Simulation summary

formula	symmetry	expt.	functional	result
TiOF2	I4cm	TiOF2 (cubic, Pm-3m): density = 3.09 g/cm³ (X-ray diffraction)	DFT (r2SCAN)	density 3.04 g/cm³; cohesive energy 5.80 eV/atom
Ti₃LiP₄	C2/m	-	DFT (r2SCAN)	volume 16.0 Å³ per atom
lithium aluminum nitride	I4̄2d	Li3AlN2 (cubic, Ia-3): density = 2.33 g/cm³ (experimental)	r²SCAN+rVV10	density 2.40 g/cm³; energy above competing phases 48 meV/atom; cohesive energy 4.01 eV/atom
GaZr₂	I4/mcm	-	linear response in r²SCAN	electron-phonon coupling λ 0.56
Nb₂N₃	P4̄m2	-	DFT (r2SCAN)	density 7.36 g/cm³; energy above competing phases 26 meV/atom; cohesive energy 6.56 eV/atom; states at Fermi level 0.23 per eV per atom
CaPbO3	Ima2	-	DFT (r2SCAN)	net moment 0.00 μB per atom
BeGeF₄	P2₁	-	DFT (r2SCAN)	largest coupling of a longitudinal thickness vibration 9.5 %; largest longitudinal piezoelectric strain coefficient 18.3 pC/N; largest longitudinal piezoelectric stress coefficient 0.64 C/m²; largest transverse coefficient e31,f of a clamped film 0.36 C/m²; largest longitudinal piezoelectric voltage coefficient 217.0 mV m/N; largest harvesting figure e31,f²/ε 3.1 GPa
GeTe3I2	P-3m1	-	r²SCAN, averaged at 300 K	mean hole mass 0.79 mₑ